{"compound": "MnBa4Sb3O12", "space_group": "No. 229", "method": "r2SCAN+U", "remark": "may be too low, without LO-TO splitting", "phonon cut-off frequency ν_max [cm-1]": 630}
{"compound": "Mg5Ni3O8 (magnesium nickel oxide)", "space_group": "No. 166", "method": "r2SCAN+U", "phonon cut-off frequency ν_max [cm-1]": 671, "frequency of the highest longitudinal optical (LO) mode at the Γ point [cm-1]": 662, "mean vibrational frequency [cm-1]": 373, "Debye temperature Θ_D based on the mean phonon frequency ⟨ω⟩ [K]": 716, "maximum phonon gap width Δω_max [cm-1]": 0, "zero-point energy correction [meV/atom]": 69.5}
{"compound": "Cu2AsO4Cl", "space_group": "No. 11", "method": "DFT (r2SCAN)", "phonon cut-off frequency ν_max [cm-1]": 970, "frequency of the highest longitudinal optical (LO) mode at the Γ point [cm-1]": 970, "mean vibrational frequency [cm-1]": 337, "Debye temperature Θ_D based on the mean phonon frequency ⟨ω⟩ [K]": 647, "maximum phonon gap width Δω_max [cm-1]": 207, "zero-point energy correction [meV/atom]": 62.7}
{"compound": "PSe", "space_group": "No. 14", "method": "r2SCAN+rVV10", "phonon cut-off frequency ν_max [cm-1]": 447, "mean vibrational frequency [cm-1]": 216, "Debye temperature Θ_D based on the mean phonon frequency ⟨ω⟩ [K]": 414, "maximum phonon gap width Δω_max [cm-1]": 54, "zero-point energy correction [meV/atom]": 40.1, "c_v at 298 K [kJ/(kg K)]": 0.404}
{"compound": "Cs4KLiFe2F12", "space_group": "R-3m", "method": "r2SCAN+U", "phonon cut-off frequency ν_max [cm-1]": 565, "mean vibrational frequency [cm-1]": 214, "Debye temperature Θ_D based on the mean phonon frequency ⟨ω⟩ [K]": 411, "maximum phonon gap width Δω_max [cm-1]": 29, "zero-point energy correction [meV/atom]": 39.8, "c_v at 298 K [kJ/(kg K)]": 0.483}
{"compound": "V3MoS8", "space_group": "Cm", "method": "r2SCAN+rVV10", "phonon cut-off frequency ν_max [cm-1]": 442, "mean vibrational frequency [cm-1]": 278, "Debye temperature Θ_D based on the mean phonon frequency ⟨ω⟩ [K]": 534, "maximum phonon gap width Δω_max [cm-1]": 0, "zero-point energy correction [meV/atom]": 51.7, "c_v at 298 K [kJ/(kg K)]": 0.504}
{"compound": "CrCaSi4O10", "space_group": "No. 130", "method": "r2SCAN+U", "phonon cut-off frequency ν_max [cm-1]": 1285, "mean vibrational frequency [cm-1]": 500, "Debye temperature Θ_D based on the mean phonon frequency ⟨ω⟩ [K]": 960, "maximum phonon gap width Δω_max [cm-1]": 190, "zero-point energy correction [meV/atom]": 93.1, "c_v at 298 K [kJ/(kg K)]": 0.705}
{"compound": "CaGeSe2", "space_group": "No. 31", "method": "r2SCAN+rVV10", "phonon cut-off frequency ν_max [cm-1]": 253, "frequency of the highest longitudinal optical (LO) mode at the Γ point [cm-1]": 241, "mean vibrational frequency [cm-1]": 133, "Debye temperature Θ_D based on the mean phonon frequency ⟨ω⟩ [K]": 254, "maximum phonon gap width Δω_max [cm-1]": 0, "zero-point energy correction [meV/atom]": 24.7}
{"compound": "NbSiO4", "space_group": "No. 141", "method": "DFT (r2SCAN)", "phonon cut-off frequency ν_max [cm-1]": 1131, "frequency of the highest longitudinal optical (LO) mode at the Γ point [cm-1]": 1124, "mean vibrational frequency [cm-1]": 483, "Debye temperature Θ_D based on the mean phonon frequency ⟨ω⟩ [K]": 926, "maximum phonon gap width Δω_max [cm-1]": 209, "zero-point energy correction [meV/atom]": 89.8}
{"compound": "Mn2TiSe6 (manganese titanium selenide)", "space_group": "No. 12", "method": "r2SCAN+rVV10", "remark": "has imaginary modes; may be too low, without LO-TO splitting", "phonon cut-off frequency ν_max [cm-1]": 309}
{"compound": "ZrTa2N (zirconium tantalum nitride)", "space_group": "No. 129", "method": "DFT (r2SCAN)", "phonon cut-off frequency ν_max [cm-1]": 560, "mean vibrational frequency [cm-1]": 233, "Debye temperature Θ_D based on the mean phonon frequency ⟨ω⟩ [K]": 446, "maximum phonon gap width Δω_max [cm-1]": 206, "zero-point energy correction [meV/atom]": 43.3, "c_v at 298 K [kJ/(kg K)]": 0.187}
{"compound": "AgVO3", "space_group": "R-3", "method": "DFT (r2SCAN)", "phonon cut-off frequency ν_max [cm-1]": 809, "frequency of the highest longitudinal optical (LO) mode at the Γ point [cm-1]": 809, "mean vibrational frequency [cm-1]": 340, "Debye temperature Θ_D based on the mean phonon frequency ⟨ω⟩ [K]": 653, "maximum phonon gap width Δω_max [cm-1]": 25, "zero-point energy correction [meV/atom]": 63.3}
{"compound": "NaInW2O8", "space_group": "P2/c", "method": "DFT (r2SCAN)", "phonon cut-off frequency ν_max [cm-1]": 992, "mean vibrational frequency [cm-1]": 378, "Debye temperature Θ_D based on the mean phonon frequency ⟨ω⟩ [K]": 725, "maximum phonon gap width Δω_max [cm-1]": 112, "zero-point energy correction [meV/atom]": 70.3, "c_v at 298 K [kJ/(kg K)]": 0.352}
{"compound": "ordered Mg0.25Hg0.75S", "space_group": "No. 215", "method": "r2SCAN+rVV10", "phonon cut-off frequency ν_max [cm-1]": 364, "frequency of the highest longitudinal optical (LO) mode at the Γ point [cm-1]": 357, "mean vibrational frequency [cm-1]": 173, "Debye temperature Θ_D based on the mean phonon frequency ⟨ω⟩ [K]": 332, "maximum phonon gap width Δω_max [cm-1]": 54, "zero-point energy correction [meV/atom]": 32.2}
{"compound": "HfCoP (hafnium cobalt phosphide)", "space_group": "No. 62", "method": "DFT (r2SCAN)", "remark": "may be too low, without LO-TO splitting", "phonon cut-off frequency ν_max [cm-1]": 419}
{"compound": "TiP-type HfAs", "space_group": "P63/mmc", "method": "DFT (r2SCAN)", "phonon cut-off frequency ν_max [cm-1]": 256, "mean vibrational frequency [cm-1]": 157, "Debye temperature Θ_D based on the mean phonon frequency ⟨ω⟩ [K]": 302, "maximum phonon gap width Δω_max [cm-1]": 27, "zero-point energy correction [meV/atom]": 29.2, "c_v at 298 K [kJ/(kg K)]": 0.186}